DFT results

Formula & Symmetry & Method & Width of the hyperbolic range of photon energy [eV] & Chroma C* & Lightness L* & Redness a* & Yellowness b* & Least plasma energy over polarisations [eV] \\
\hline
TaZn$_2$Ga & P4/mmm & r2SCAN meta-GGA & 0.00 & 5 & 74 & -3 & -4 & 5.17 \\
Ti$_6$N & P$\bar{3}$1m & r2SCAN meta-GGA & 0.00 & 3 & 80 & -2 & 2 & 2.05 \\
Pd$_{32}$Ga$_3$Te$_9$ & R3 & r2SCAN meta-GGA & 0.00 & 6 & 78 & 1 & 6 & 1.23 \\
Dy$_2$Ru$_3$Ga$_9$ & Cmcm & r2SCAN meta-GGA & 0.00 & 2 & 72 & -1 & -2.1 & 2.08 \\
Pt3Se4 & R-3m & r²SCAN+D4 & 0.00 & 0.0 & 80 & 0.00 & 0.0 & 2.41 \\
Zr$_2$NiGe$_2$ & C2/m & r2SCAN meta-GGA & 0.00 & 4 & 75 & 2 & 4 & 2.55 \\
ZrPd$_2$ & I4/mmm & r²SCAN+rVV10 & 0.00 & 5 & 69 & 1 & -5 & 3.55 \\
Ta$_3$AlC$_2$ & P6$_3$/mmc & r2SCAN meta-GGA & 0.00 & 5 & 82 & -4 & 3 & 1.59 \\